First-principles data

Within r2SCAN+SOC, a (10-11)-oriented surface of PdIr in R-3m (9.4 Å thick film) is found to have a calculated band gap of 0.00 eV. A (100)-oriented surface of SrPd₂As₂ in I4/mmm (4.4 Å thick film) was studied in GGA-PBEsol, where its surface energy per unit area equals 0.81 J/m^2. The (001) surface of TiO2(B) in C2/m (6.3 Å film) was studied in GGA-PBE, where its calculated min. direct gap equals 2.799 eV. In the lab, bulk TiO2 (anatase, I41/amd) shows a smallest direct gap of 3.5 eV. Hf₅Zr in P-6m2 was studied in GGA-PBEsol, where its unit-cell edge length a equals 3.162 Å, its c equals 15.07 Å, its mass per unit volume equals 12.52 g/cm^3, its average nearest-neighbor distance ⟨d_NN⟩ equals 3.096 Å and its minimum interatomic distance equals 3.087 Å. Within GGA-PBEsol, SiC₂O₆ in C222 is found to have an atomic volume of 9.8 Å³/atom. A (110)-cut slab of MnNi₂ (roughly 8 Å in thickness, outermost Ni sites occupied by Fe) was studied in GGA-PBEsol, where its density of states N(E) averaged over approximately E_F ± 0.2 eV equals 1.100 states/eV per atom, its spin polarization ratio near the Fermi energy equals -51.21 % and its highest spin moment of any atom equals 3.671 μB. Within LDA, a 2D slab of In₅GaTe₃Se₃ (remark: doubtful) is found to have an E_vac − E_VBM of 5.78 eV. Within vdW-DF-C09, the neutral point defect V_Ga in a sheet of InGaSSe (supercell size: 36 atoms, reference: pure elements) (remark: doubtful: it includes the strain energy of another functional's geometry) is found to have an E_f of 2.30 eV. Within r²SCAN, the neutral point defect V_S in a sheet of WSTe (cell size N_atoms = 36) (remark: doubtful) is found to have a conduction band minimum below the vacuum level of 3.30 eV. Within revPBE, a (100)-cut slab of BaAl₄ (with a thickness of about 9 Å) is found to have a density of states N(E) averaged over approximately E_F ± 0.2 eV of 0.504 states/eV per atom. Within PET-OMat-S (machine-learned potential), Hf₂Zr₂C₃N in R-3m is found to have a Hill shear modulus of 166.2 GPa, a VRH Young's modulus of 401.9 GPa, a C11 of 450.9 GPa, a C12 of 119.2 GPa, a C13 of 123.7 GPa and a C33 of 439.1 GPa. Within GGA-PBE, a (110)-oriented surface of K₂TlIn in F-43m (11.6 Å thick film) is found to have a calculated band gap of 0.00 eV. Within rigid-ion Morse (force field), Mg2SiO4 in Fd-3m is found to have a longitudinal sound velocity v_l (polycrystalline) of 9.540 km/s, a polycrystalline transverse sound velocity of 5.351 km/s and a Debye temperature from elastic wave velocities of 832.0 K. As measured, it has a longitudinal speed of sound of 9.86 km/s (ringwoodite, 298 K), a transverse speed of sound of 5.78 km/s (ringwoodite, 298 K, isotropic aggregate) and a Debye temperature of 904 K (spinel, 298 K, from elastic constants, from room-temperature elastic moduli). A (110)-oriented surface of diamond cubic silicon (slab thickness 5.8 Å, H-passivated) was studied in HSE, where its calculated band gap equals 2.20 eV. When bulk Si (diamond structure, Fd-3m) is measured, the band gap is 1.12 eV. Within HSE06@PBE, the (100) surface of ZrO2 in P42/nmc (9.0 Å film) is found to have a conduction band minimum below the vacuum level of 1.52 eV. In experiments on ZrO2 (phase not stated), the electron affinity is 2.5 eV. A neutral Zr vacancy in ZrP in Fm-3m (32-atom cell, P-rich) was studied in GGA-PBEsol (remark: doubtful), where its E_f equals 0.45 eV. Within r²SCAN, the point defect Ce_Mg in AuCu3-type MgPd₃ (with 25% cerium) is found to have a density of states N(E) averaged over approximately E_F ± 0.4 eV of 0.651 states/eV per atom. CdAu₃P₆ in C2 was studied in SevenNet-l3i5 (machine-learned potential), where its Hill shear modulus equals 12.38 GPa, its VRH Young's modulus equals 34.97 GPa, its maximum zone-centre vibrational frequency of the computational cell equals 372.7 cm^-1, its Hill-averaged Poisson ratio equals 0.412, its longitudinal sound velocity v_l (polycrystalline) equals 3.363 km/s and its polycrystalline transverse sound velocity equals 1.300 km/s. MAX-phase Ti₂CGe was studied in AM05, where its density of states N(E) averaged over approximately E_F ± 0.4 eV equals 0.413 states/eV per atom. Within GGA-PBEsol, the point defect B_Si (site 1 of 2) in GeSi₃O₈ in P2/m (substituted fraction x = 1/12) is found to have a unit-cell edge length a of 4.262 Å, a unit cell dimension b of 2.727 Å, a c of 8.564 Å, a mean distance between the dopant and its 6 nearest neighbours of 1.932 Å and a change in average atomic volume of 0.609 %. The point defect Al_Zn in Zn₂SSe in P-4m2 (25% Al doping, +0.5% biaxial strain in the (001) plane) was studied in GGA-PBEsol, where its calculated largest eigenvalue gap in the neighborhood of the Fermi level equals 1.568 eV and its calculated energy separation between the highest filled and lowest empty states equals 0.000 eV. The (110) surface of cubic K2SiF6 in Fm-3m (8.8 Å film) was studied in GGA-PBE, where its E_vac − E_VBM equals 8.26 eV. A 2D slab of LiBiBr₄ in C2/m (1-layer) was studied in PBE+D3(BJ), where its cleavage energy equals 0.20 J/m^2. A (110)-oriented surface of L21 Ni₂MnIn (8.6 Å thick film) was studied in PW91, where its net magnetic moment μ equals 1.12 μ_B/atom. Within GGA-PBEsol, a (100)-oriented surface of digallium pentatelluride (Ga₂Te₅) in I4/m (7.9 Å thick film) is found to have an E_vac − E_VBM of 5.29 eV. A sheet of Sb2Te3 in R-3m (2 layers) was studied in HSE, where its calculated band gap equals 0.59 eV. Experiment gives bulk Sb2Te3 (R-3m) a band gap of 0.3 eV (300 K). The point defect Cl_S in Sn₂SSe in Pmn2₁ (substituted fraction x = 1/8) was studied in rVV10, where its substitution energy E_sub equals -0.09 eV. Within revPBE+D3(BJ), a neutral O interstitial in Au in Fm-3m (27-atom cell) is found to have a density of states N(E) averaged over approximately E_F ± 0.4 eV of 0.261 states/eV per atom. Within rVV10, a 2D slab of MnFeSSe in Pmm2 (1-layer) (remark: doubtful) is found to have a cleavage energy of 0.47 J/m^2. Within WC, the (100) surface of InGa4As5 in Imm2 (6.2 Å film) (remark: doubtful: it includes the strain energy of another functional's geometry) is found to have a surface energy per unit area of 0.68 J/m^2. A (11-20)-oriented surface of layered hexagonal aluminum nitride (9.9 Å thick film) was studied in HSE06@PBE, where its E_vac − E_VBM equals 5.51 eV. As measured, AlN (P63mc) has an ionisation energy of 9.5 eV (air-exposed epitaxial film, unchanged after sputter and anneal, synchrotron ARUPS). Within r²SCAN, a (11-20)-oriented surface of CoNiSi₄ in R-3m (5.7 Å thick film) is found to have a density of states N(E) averaged over approximately E_F ± 0.2 eV of 0.540 states/eV per atom.